First-principles data

According to r2SCAN+rVV10, amorphous 65.9SiO2·17.6La2O3·16.5TiO2 (remark: a learned potential made the glass) has a mass density (ρ) of 3.966 g/cm^3, a Young's modulus of elasticity of 76.4 GPa, a cation coordination number (mean) of 5.17, a bond length averaged over all bonds of 2.054 Å and a formation energy E_f of -3.28 eV/atom.
According to r2SCAN+rVV10, a-As6Te44Se50 (remark: a learned potential made the glass) has a mass density (ρ) of 5.091 g/cm^3, a Young's modulus of elasticity of 17.0 GPa, an average number of nearest neighbors per atom of 2.19, a bond length averaged over all bonds of 2.587 Å and a formation energy E_f of 0.0849 eV/atom.
At the r2SCAN+rVV10 level, amorphous Al76B18Si6 oxide (remark: a learned potential made the glass) shows a mass density (ρ) of 2.998 g/cm^3, a Young's modulus of elasticity of 147 GPa, a cation coordination number (mean) of 4.34, a bond length averaged over all bonds of 1.747 Å and a formation energy E_f of -3.07 eV/atom.
At the r2SCAN+rVV10 level, amorphous 28.2La2O3·32.1HfO2·25.6PbO·14.1SiO2 (remark: a learned potential made the glass) shows a mass density (ρ) of 7.097 g/cm^3, a Young's modulus of elasticity of 75.5 GPa, a cation coordination number (mean) of 5.79, a bond length averaged over all bonds of 2.306 Å and a formation energy E_f of -3.26 eV/atom.
According to r2SCAN+rVV10, amorphous Zn44Ga27W20Si9 oxide (remark: a learned potential made the glass) has a mass density (ρ) of 5.525 g/cm^3, a Young's modulus of elasticity of 73.6 GPa, a cation coordination number (mean) of 4.46, a bond length averaged over all bonds of 1.890 Å and a formation energy E_f of -2.04 eV/atom.
At the r2SCAN+rVV10 level, amorphous As46Te49Se5 (remark: a learned potential made the glass) shows a mass density (ρ) of 5.355 g/cm^3, a Young's modulus of elasticity of 20.9 GPa, an average number of nearest neighbors per atom of 2.55, a bond length averaged over all bonds of 2.633 Å and a formation energy E_f of 0.108 eV/atom.
At the DFT (r2SCAN) level, amorphous Ni71B29 alloy (remark: a learned potential made the glass) shows a mass density (ρ) of 8.122 g/cm^3, an average number of nearest neighbors per atom of 11.7, a bond length averaged over all bonds of 2.332 Å and a formation energy E_f of -0.145 eV/atom.
According to DFT (r2SCAN), a-W50Ta5Si8B37 (remark: a learned potential made the glass) has a mass density (ρ) of 14.49 g/cm^3, an average number of nearest neighbors per atom of 11.0, a bond length averaged over all bonds of 2.582 Å and a formation energy E_f of 0.00777 eV/atom.
According to r2SCAN+rVV10, amorphous Ti55Hf45 oxide (remark: a learned potential made the glass) has a mass density (ρ) of 6.704 g/cm^3, a Young's modulus of elasticity of 143 GPa, a cation coordination number (mean) of 6.17, a bond length averaged over all bonds of 2.033 Å and a formation energy E_f of -3.50 eV/atom.
At the r2SCAN+rVV10 level, amorphous 41.7ZnO·29.9GeO2·21.4WO3·7Ga2O3 (remark: a learned potential made the glass) shows a mass density (ρ) of 5.341 g/cm^3, a Young's modulus of elasticity of 64.1 GPa, a cation coordination number (mean) of 4.46, a bond length averaged over all bonds of 1.884 Å and a formation energy E_f of -1.86 eV/atom.
At the r2SCAN+rVV10 level, amorphous 75SiO2·25Al2O3 (remark: a learned potential made the glass) shows a mass density (ρ) of 2.418 g/cm^3, a Young's modulus of elasticity of 77.6 GPa, a cation coordination number (mean) of 4.08, a bond length averaged over all bonds of 1.687 Å and a formation energy E_f of -3.01 eV/atom.
According to r2SCAN+rVV10, a-Ge35Sb15Se50 (remark: a learned potential made the glass) has a mass density (ρ) of 4.965 g/cm^3, a Young's modulus of elasticity of 27.1 GPa, an average number of nearest neighbors per atom of 2.89, a bond length averaged over all bonds of 2.534 Å and a formation energy E_f of -0.117 eV/atom.
At the r2SCAN+rVV10 level, a-Ga10Ge20Sb40S30 (remark: a learned potential made the glass) shows a mass density (ρ) of 4.886 g/cm^3, a Young's modulus of elasticity of 36.9 GPa, an average number of nearest neighbors per atom of 3.14, a bond length averaged over all bonds of 2.575 Å and a formation energy E_f of -0.136 eV/atom.
At the r2SCAN+rVV10 level, a-Ge5Te47Se48 (remark: a learned potential made the glass) shows a mass density (ρ) of 5.043 g/cm^3, a Young's modulus of elasticity of 16.4 GPa, an average number of nearest neighbors per atom of 2.24, a bond length averaged over all bonds of 2.590 Å and a formation energy E_f of 0.0635 eV/atom.
At the DFT (r2SCAN) level, amorphous Fe75B25 alloy (remark: a learned potential made the glass) shows a mass density (ρ) of 7.258 g/cm^3, an average number of nearest neighbors per atom of 12.1, a bond length averaged over all bonds of 2.441 Å and a formation energy E_f of -0.00102 eV/atom.
According to r2SCAN+rVV10, a-Si0.35Y0.34Al0.31O1.218N0.305 (remark: a learned potential made the glass) has a mass density (ρ) of 3.811 g/cm^3, a Young's modulus of elasticity of 124 GPa, a cation coordination number (mean) of 4.90, a bond length averaged over all bonds of 2.004 Å and a formation energy E_f of -2.96 eV/atom.